## Cd2MgSe3 in Imm2
r2SCAN results
volume per atom: 28 Å³ per atom